According to mBEEF, Mg6La3Zn3AsP8 (P321) (far configuration) (remark: doubtful: it includes the strain energy of another functional's geometry) has a defect–defect interaction energy (negative if attractive) of 0.006 eV.

At the DFT (r2SCAN) level, TiNbSi4 (C2/m) shows a lattice parameter a of 13.79 Å, a lattice parameter b of 3.531 Å and a lattice parameter c of 7.180 Å.